When Mo(HI)NI3 adsorbed on the Mo/N-terminated (001) surface of β-Mo2N is calculated with rev-vdW-DF2 (remark: a bond is so stretched that an adsorbate may be little more than its pieces; close to its periodic image, so may depend on the cell's size; some starts fell apart, so it may be short-lived), the Mo-N bond length within the adsorbate is 1.76 Å.